DFT results

Task: estimate the LDA result for ZnCdSn₃Se₅ (space group Cm).
Answer: ΔH_f -0.38 eV per atom